Computed values

orthorhombic HfO$_{2}$ [Pca2$_{1}$], $\mathrm{Lu_{Hf}}$, net spin 1 μB at charge 0 and 0 μB at charge -1
functional: HSE06 + one-dimensional multiphonon theory
remark: the same atoms are lower as another defect; from an extrapolated curve; near or past the s-wave limit, so it only shows fast capture; such values missed their lab check badly, and real capture can be far faster
hole capture cross-section σ$_{p}$ at 300 K via direct multiphonon emission, defect charge q = -1 before capture: 1e-13 cm²
hole capture cross-section σ$_{p}$ at 150 K via direct multiphonon emission, defect charge q = -1 before capture: 1.5e-13 cm²
hole capture cross-section σ$_{p}$ at 450 K via direct multiphonon emission, defect charge q = -1 before capture: 8.1e-14 cm²
nonradiative hole capture coefficient at 300 K, direct multiphonon emission, for a centre initially in charge state -1: 6.3e-07 cm³/s
E$_{a}$ of the hole-capture cross-section σ$_{p}$(T) around 300 K (initial charge state q = -1): -0.01 eV

4H-SiC [P6$_{3}$mc], $\mathrm{H_{i}}$, net spin 1 μB at charge 0 and 0 μB at charge -1, in a metastable form at charge -1
functional: r2SCAN + one-dimensional multiphonon theory with HSE06 coupling
remark: one charge is never the lowest (negative U); such values missed their lab check badly, and real capture can be far faster
direct nonradiative multiphonon electron capture cross section at T = 300 K, initial charge state 0: 7.1e-19 cm²

diamond cubic Si [Fd-3m], B on Si's site next to In on Si's site, net spin 1 μB at charge -1 and 0 μB at charge -2
functional: DD-r2SCAN + one-dimensional multiphonon theory with HSE06 coupling
remark: the pair isn't bound at some charges; other routes probably dominate; such values missed their lab check badly, and real capture can be far faster
direct nonradiative multiphonon electron capture cross section at T = 300 K, initial charge state -1: 3.2e-19 cm²

wurtzite GaN, $\mathrm{Si_{N}}$, net spin 1 μB at charge +4 and 0 μB at charge +3, in a metastable form at charge +4
functional: r2SCAN + one-dimensional multiphonon theory with HSE06 coupling
remark: it has rearranged away from the named sites; one charge is never the lowest (negative U); the same atoms are lower as another defect; an unsure charge correction; the repulsion is overstated; such values missed their lab check badly, and real capture can be far faster
hole capture cross-section σ$_{p}$ at 300 K via direct multiphonon emission, defect charge q = +3 before capture: 1.9e-22 cm²

β-Si$_{3}$N$_{4}$, $\mathrm{Zn_{Si}}$, net spin 2 μB at charge 0 and 1 μB at charge -1
functional: HISS + one-dimensional multiphonon theory with HSE06 coupling
remark: from an extrapolated curve; near or past the s-wave limit, so it only shows fast capture; such values missed their lab check badly, and real capture can be far faster
hole capture cross-section σ$_{p}$ at 300 K via direct multiphonon emission, defect charge q = -1 before capture: 1.9e-12 cm²

monoclinic InGaZnO$_{4}$ [P2/m], $\mathrm{Ag_{Ga}}$, with its cations ordered, net spin 1 μB at charge -1 and 0 μB at charge -2
functional: r2SCAN + one-dimensional multiphonon theory with HSE06 coupling
remark: one charge would lose its carrier to a band; depends on where the coupling is taken; such values missed their lab check badly, and real capture can be far faster
direct nonradiative multiphonon electron capture cross section at T = 300 K, initial charge state -1: 1.2e-22 cm²